r2SCAN+rVV10 run on Na3AlP2 [Ibam] finished: shear modulus = 18 GPa, Young's modulus = 45 GPa
PBEsol run on Ti3GeN2 [P63/mmc], (10-11) surface finished: surface energy = 1.86 J/m2
r2SCAN run on NbV2C2 [R-3m] finished: volume = 11.1 Å³/atom
r2SCAN run on Li2Mg2Ag5 [P-1] finished: bulk modulus = 63 GPa
r2SCAN run on PtAsS [Pca21] finished: volume = 18.0 Å³/atom
r2SCAN run on Rb2AgVSe4 [Fddd] finished: electronic permittivity by r2SCAN = 4.97
r2SCAN, from the Fermi surface run on VRh [Cmmm] finished: mean plasma frequency = 3.53 eV
r2SCAN+rVV10 run on SrS2 [I4/mcm] finished: energy of formation = -1.66 eV/atom
r2SCAN run on MnCu3 [Pm-3m] finished: bulk modulus = 136 GPa
r2SCAN run on LuBi3O6 [Ia-3] finished: bulk modulus = 124 GPa
r2SCAN+rVV10 run on Ag2CdGeS4 [I-4] finished: density = 4.84 g/cm³, energy above competing phases = -7 meV/atom, cohesive energy = 3.43 eV/atom; vs expt.: Ag2CdGeS4 (orthorhombic, Pmn2_1, Pmn21): density = 4.8334 g/cm³ (X-ray density)
band alignment in G0W0 (on r2SCAN's bands) run on Cs2S2O6 [P63mc], (10-10) face (remark: about 1.2 eV more on a face of like energy) finished: ionisation energy by G0W0 at the most stable face = 7.62 eV, electron affinity by G0W0 at the most stable face = -1.12 eV